formula; case; functional; Bader atomic charge of S in layer 1 [e]; net Bader charge on the S atom in the second atomic layer [e]; q(S) from Bader partitioning, layer 3 [e]; Bader charge of the S atom in the fourth atomic layer [e]; Bader atomic charge of S in layer 6 [e]
adsorbate-free GaP(110); neutral S atom on P's site, 1.25 nm² cell; r2SCAN+rVV10; -0.92; -0.96; -0.97; -0.96; -0.96